First-principles data

Q: What does r2SCAN meta-GGA give for intermetallic NbPt2 (Immm) (+3% uniaxial strain along [010])?
A: The longest distance from Nb to its first shell of neighbours is 2.838 Å and the mean transverse strain is -1.090 %.